Computed values

We ran optPBE-vdW on AlSbSeZn [#160] and found that its elastic stiffness constant C44 is 23.55 GPa, its Poisson's ratio ν_H in the Hill approximation is 0.270, its speed of sound (longitudinal, polycrystalline) is 4.318 km s⁻¹, its transverse acoustic velocity v_T in polycrystalline form is 2.425 km s⁻¹ and its θ_D from elastic constants is 266.4 K. When Ge2NbTa2 [#127] is calculated with r2SCAN+SOC, the DOS within ~0.2 eV of E_F is 0.573 states/eV per atom. We ran DFT-LDA on luzonite AsCu3S4 and found that its DOS within ~0.2 eV of E_F is 0.122 states/eV per atom. When Hf3Se7TeZr [#156] is calculated with DFT-LDA, the DOS within ~0.4 eV of E_F is 0.192 states/eV per atom. We ran HSE06 hybrid DFT on Cl6FeMg [#148] (spins antiparallel between neighbouring (0001) planes) and found that its net magnetization is 0.00 μ_B/atom. When Ag3Au2 [#10] is calculated with SCAN (remark: doubtful: the k-mesh, or the interpolation on it, may be too coarse), the DOS within ~0.2 eV of E_F is 0.240 states/eV per atom. We ran r2SCAN meta-GGA on AuC2HgTi4 [#187] and found that its E_form is -0.73 eV atom⁻¹. When AgBaGaMg [#160] (+3.6% axial strain in the [0001] direction) is calculated with r2SCAN meta-GGA, the average strain perpendicular to the loading direction is -0.469 %. When Cr3Fe2O12 [#14] (at the lattice parameters of Fe2Se3O12) is calculated with HSE06 hybrid DFT, the net magnetization is 0.59 μ_B/atom. When CuNi2Sn [#225] is calculated with SevenNet-0 (machine-learned potential), the lowest optical phonon frequency at Γ (imaginary shown as negative) is 130.6 cm^-1. We ran optB88-vdW on InMnI3 [C2/m] and found that its largest atomic spin magnetic moment is 4.560 μ_B. When C2Cr3Ga [#194] is calculated with r2SCAN meta-GGA (remark: doubtful: it includes the strain energy of another functional's geometry), the E_form is 0.00 eV atom⁻¹.